Compound  Symmetry  Case  Functional  Remark  Result
tetragonal Ti$_{2}$NbIn  #123  -  HSE06 hybrid DFT  -  DOS within ~0.2 eV of E$_{F}$ 0.674 states/eV per atom; mean magnitude of the group velocity on the Fermi surface 4.290 10⁵ m/s
orthorhombic CuAuSn$_{8}$  #21  -  DFT (PBEsol)  -  DOS within ~0.2 eV of E$_{F}$ 0.458 states/eV per atom
tetragonal Zn$_{2}$BC$_{2}$  #139  -  HSE06 hybrid DFT  -  DOS within ~0.2 eV of E$_{F}$ 0.119 states/eV per atom; Hill shear modulus 31.15 GPa; aggregate Young's modulus Y (VRH) 86.74 GPa; elastic tensor component C$_{11}$ 192.9 GPa; elastic tensor component C$_{12}$ 111.5 GPa; elastic tensor component C$_{13}$ 51.71 GPa
tetragonal Ba$_{4}$SiP  #123  -  r2SCAN meta-GGA  -  DOS within ~0.2 eV of E$_{F}$ 0.637 states/eV per atom; unscreened plasma energy averaged over polarisation directions 2.004 eV; in-plane Drude plasma frequency 2.033 eV; ω$_{p}$ ∥ c 1.944 eV; direction-averaged ρλ 37.09 10⁻¹⁶ Ω m²; ρλ perpendicular to the c-axis 35.74 10⁻¹⁶ Ω m²
tetragonal PdNi$_{2}$Sn  #123  -  HSE06 hybrid DFT  doubtful: the average over energy may be far from the value at the Fermi level itself, and can even change the other way  DOS within ~0.2 eV of E$_{F}$ 0.343 states/eV per atom
cubic ScPdNiIn  #216  -  DFT (PBEsol)  -  DOS within ~0.2 eV of E$_{F}$ 0.553 states/eV per atom; mean magnitude of the group velocity on the Fermi surface 5.549 10⁵ m/s; Hill shear modulus 46.43 GPa; aggregate Young's modulus Y (VRH) 125.0 GPa; elastic tensor component C$_{11}$ 168.5 GPa; elastic tensor component C$_{12}$ 118.6 GPa
orthorhombic C$_{3}$Ge$_{3}$Si$_{2}$  #25  -  optPBE-vdW  -  DOS within ~0.2 eV of E$_{F}$ 0.132 states/eV per atom
tetragonal Ta$_{4}$WRe  #123  -  DFT-LDA  -  DOS within ~0.2 eV of E$_{F}$ 0.643 states/eV per atom
rhombohedral Hf$_{2}$WAl$_{3}$  #166  -  DFT-LDA  -  DOS within ~0.2 eV of E$_{F}$ 0.671 states/eV per atom
MgNi2In  P63/mmc  -  r2SCAN+rVV10  -  DOS within ~0.2 eV of E$_{F}$ 0.590 states/eV per atom
trigonal SrIr$_{2}$O$_{6}$  #162  -  vdW-DF2  -  DOS within ~0.2 eV of E$_{F}$ 0.813 states/eV per atom; spin polarisation near the Fermi level 20.20 %; largest atomic spin magnetic moment 0.392 Bohr magnetons
MgCu2Ga  P4/mmm  +2.4% shear strain between [100] and [001]  HSE06 hybrid DFT  -  DOS within ~0.2 eV of E$_{F}$ 0.233 states/eV per atom; mean magnitude of the group velocity on the Fermi surface 11.79 10⁵ m/s; strain-induced change in total energy 1.452 meV/atom; shear stress τ 1.470 GPa
ZrNbCu2Si4  P4mm  -  r2SCAN+SOC  -  DOS within ~0.2 eV of E$_{F}$ 0.186 states/eV per atom
tetragonal MgTiZn  #129  on the lattice of MgHfZn  DFT-LDA  -  DOS within ~0.2 eV of E$_{F}$ 0.787 states/eV per atom
Sn2Se  P63/mmc  -  HISS  doubtful  DOS within ~0.2 eV of E$_{F}$ 0.393 states/eV per atom
tetragonal NdRuAsO  #129  -  HSE06 hybrid DFT  -  DOS within ~0.2 eV of E$_{F}$ 0.586 states/eV per atom; spin polarisation near the Fermi level 73.20 %; largest atomic spin magnetic moment 3.008 Bohr magnetons
Ti4NiZn  P4/mmm  -  DFT-LDA  -  DOS within ~0.2 eV of E$_{F}$ 0.860 states/eV per atom
TaCuAl  P-62m  on the lattice of TaIrAl  DFT (PBEsol)  -  DOS within ~0.2 eV of E$_{F}$ 0.753 states/eV per atom
TaWSe3Te  P3m1  +4.5% shear strain between [0001] and [1-100]  DFT-LDA  -  DOS within ~0.2 eV of E$_{F}$ 0.678 states/eV per atom; strain-induced change in total energy 1.541 meV/atom; shear stress τ 0.374 GPa
CaSrF2  R-3m  -  DFT (PBEsol)  -  DOS within ~0.2 eV of E$_{F}$ 0.475 states/eV per atom; mean magnitude of the group velocity on the Fermi surface 2.514 10⁵ m/s; Hill shear modulus 18.94 GPa; aggregate Young's modulus Y (VRH) 49.55 GPa; elastic tensor component C$_{11}$ 66.84 GPa; elastic tensor component C$_{12}$ 33.47 GPa
Ti2V  Cmcm  -  r2SCAN+SOC  -  DOS within ~0.2 eV of E$_{F}$ 1.212 states/eV per atom
Ca2Au4ZnGaIn2  C222  -  r2SCAN meta-GGA  -  DOS within ~0.2 eV of E$_{F}$ 0.447 states/eV per atom
monoclinic Ta$_{6}$O  #12  +2.4% biaxial strain in the (001) plane  optB88-vdW  -  DOS within ~0.2 eV of E$_{F}$ 0.534 states/eV per atom
trigonal Zr$_{2}$PtAl$_{3}$  #156  -  vdW-DF-cx  -  DOS within ~0.2 eV of E$_{F}$ 0.685 states/eV per atom
rhombohedral InGa$_{2}$SbN$_{4}$  #160  -  DFT (PBEsol)  -  DOS within ~0.2 eV of E$_{F}$ 0.405 states/eV per atom
BaTi2N3  Immm  -  r2SCAN meta-GGA  -  DOS within ~0.2 eV of E$_{F}$ 0.375 states/eV per atom; unscreened plasma energy averaged over polarisation directions 3.131 eV; direction-averaged ρλ 19.17 10⁻¹⁶ Ω m²
trigonal Ta$_{3}$NbN$_{2}$  #156  -  AM05  -  DOS within ~0.2 eV of E$_{F}$ 0.387 states/eV per atom
orthorhombic HfTa$_{2}$W$_{3}$  #38  -  HSE06 hybrid DFT  -  DOS within ~0.2 eV of E$_{F}$ 0.713 states/eV per atom
tetragonal SrCa$_{2}$LaNi  #123  -0.75% biaxial strain in the (100) plane  r2SCAN+rVV10  -  DOS within ~0.2 eV of E$_{F}$ 0.710 states/eV per atom
CrB-type NbB  Cmcm  -1.6% biaxial strain in the (001) plane  AM05  -  DOS within ~0.2 eV of E$_{F}$ 0.225 states/eV per atom; mean magnitude of the group velocity on the Fermi surface 6.121 10⁵ m/s; strain-induced change in total energy 11.55 meV/atom; half-trace of the in-plane stress tensor (compression negative) -10.48 GPa
Ti2RhZn  Fm-3m  -  r2SCAN meta-GGA  -  DOS within ~0.2 eV of E$_{F}$ 1.013 states/eV per atom; mean magnitude of the group velocity on the Fermi surface 2.544 10⁵ m/s
A15 Cr3Pt  Pm-3n  -  MS0  -  DOS within ~0.2 eV of E$_{F}$ 1.411 states/eV per atom